Calculated properties

crystal & symmetry & functional & result \\
\hline
HgCu2GeTeS3 & Cm & DFT-r2SCAN & average self-force constant of Cu 57 N/m; average self-force constant of Hg 63 N/m; average self-force constant of Ge 198 N/m; average self-force constant of Te 139 N/m; average self-force constant of S 129 N/m \\
Ba3LuRu2O9 & P63/mmc & r2SCAN and HSE06 & wavenumber of the most intense infrared band 601 cm⁻¹; I_IR of the strongest band 4011 km/mol; total intensity of the IR-active modes 16580 km/mol; highest polar LO phonon frequency 726 cm⁻¹ \\